compound; system; functional; d(W–C) of the breaking bond [Å]; breaking-bond W-C MBO; d(H–Cl) of the breaking bond [Å]; breaking-bond H-Cl MBO; r_W–Cl (forming bond) [Å]; Mayer bond order (MBO) of the W–Cl bond being formed
W(CH3)5Cl + HCl → W(CH3)4Cl2 + CH4 protolysis transition state in the gas phase; singlet path; ωB97X-D3(BJ); 2.30; 0.83; 1.40; 0.67; 2.80; 0.44